Calculated properties

[Boltzmann equation in PET-MAD, on a structure that the potential relaxed and DFT didn't] Be₂SiS₄ in P-42m, temperature: 300: mean lattice thermal conductivity at 300 K by the Boltzmann equation in a learned potential = 16.89 W/(m K), lattice thermal conductivity in its best direction at 300 K by the Boltzmann equation in a learned potential = 16.95 W/(m K), lattice thermal conductivity in its worst direction at 300 K by the Boltzmann equation in a learned potential = 16.77 W/(m K), ratio of the best direction's lattice thermal conductivity to the worst's at 300 K by the Boltzmann equation in a learned potential = 1.01, mean lattice thermal conductivity with one isotope of each element at 300 K by the Boltzmann equation in a learned potential = 17.29 W/(m K), mean width of the phonons, as a share of their frequency, at 300 K by the Boltzmann equation in a learned potential = 0.47 %
[r2SCAN+rVV10] BiSb3Te6 in C2/m: lattice thermal conductivity along a at 300 K by the Boltzmann equation in r2SCAN = 1.56 W/(m K), lattice thermal conductivity along b at 300 K by the Boltzmann equation in r2SCAN = 1.53 W/(m K), lattice thermal conductivity along c at 300 K by the Boltzmann equation in r2SCAN = 0.54 W/(m K), free path beyond which half of the heat is carried at 300 K by the Boltzmann equation in r2SCAN = 28.2 nm, mean lattice thermal conductivity with one isotope of each element at 300 K by the Boltzmann equation in r2SCAN = 1.19 W/(m K), share of the heat-carrying phonons' scattering that is by four-phonon collisions at 300 K by the Boltzmann equation in r2SCAN = 7.0 %; vs experiment: Bi0.5Sb1.5Te3 (alloy, R-3m): thermal conductivity = 0.7 W/(m K) (single crystal, in the basal plane, 298 K, lattice part, p-type), thermal conductivity = 0.9 W/(m K) (along c, 298 K)